Simulation summary

Compound & Space group & System & Functional & Remark & Result \\
\hline
4H-silicon carbide & #186 & complex formed by a vacancy on the C sublattice and Al replacing Si, 4H polytype, charge 0, spin 1/2, on the hexagonal site of C and the quasi-cubic site of Si, about Cs symmetry, nucleus: C with 4 Si at 1.87 to 1.89 Å, 4.88 Å from the atom with the most spin, mean of 2 alike & r2SCAN on HSE06 geometries & in a test radical the isotropic part was over 25% off the all-electron value & isotropic HFCC for ¹³C 22.8 MHz; dipolar part of the ¹³C hyperfine interaction, (A∥ − A_iso)/2 2.69 MHz \\
α-quartz SiO2 & P3221 & C on O's site next to C on O's site, charge +1, spin 1/2, about C1 symmetry, nucleus: C with 1 C at 1.30 Å and 2 Si at 1.87 Å, part of the defect and with the most spin & HSE06 & this charge is never the stable one & isotropic HFCC for ¹³C 3.89 MHz; dipolar part of the ¹³C hyperfine interaction, (A∥ − A_iso)/2 34.6 MHz; N↑ − N↓ in the atom's Voronoi cell 0.343 electrons; integrated s spin density inside the atomic PAW sphere 0.006 electrons; l = 1 component of the spin population in the atom's PAW sphere 0.175 electrons \\
corundum (alumina) & - & C replacing O, charge -1, spin 1/2, about C2 symmetry, nucleus: C with 4 Al at 1.88 to 1.97 Å, part of the defect and with the most spin & DD-PBE0 on HSE06 geometries & - & isotropic HFCC for ¹³C 29.1 MHz; dipolar part of the ¹³C hyperfine interaction, (A∥ − A_iso)/2 64.8 MHz; N↑ − N↓ in the atom's Voronoi cell 0.738 electrons \\
zinc-blende SiGe & - & C interstitial, an ordered alloy, charge -1, spin 1/2, about Cs symmetry, nucleus: C with 2 Si at 1.78 Å and 1 Ge at 1.88 Å, part of the defect, 1.88 Å from the atom with the most spin & DD-PBE0 on HSE06 geometries & rough, as it's sensitive to the k-mesh & isotropic HFCC for ¹³C 2.47 MHz; dipolar part of the ¹³C hyperfine interaction, (A∥ − A_iso)/2 2.06 MHz \\